The (010) surface of ZnGaAlAs2Se (space group Pmn21) was studied in DFT-r2SCAN, where its ionization potential equals 5.08 eV.
BaSrRuNbO6 (space group Fddd, orthorhombic) was studied in DFT-r2SCAN, where its density equals 6.55 g/cm³, its energy above competing phases equals 39 meV/atom, its cohesive energy equals 6.03 eV/atom and its states at Fermi level equals 0.17 per eV per atom.